Within hybrid DFT (HSE06), Hf5NiSb3 (P63/mcm) (r2SCAN structure) is found to have a ρ₀λ product along a (constant mean free path approximation) of 33.8 ×10⁻¹⁶ Ω m², a c-axis ρ₀λ figure of merit in the constant-mean-free-path approximation of 10.4 ×10⁻¹⁶ Ω m² and a resistivity × mean free path (constant MFP, based on direction-averaged conductivity) of 19.4 ×10⁻¹⁶ Ω m². Li2PdGa (F-43m) was studied in TASK (remark: not checked against measurements), where its ρ₀λ product (constant mean free path approximation) equals 8.31 ×10⁻¹⁶ Ω m².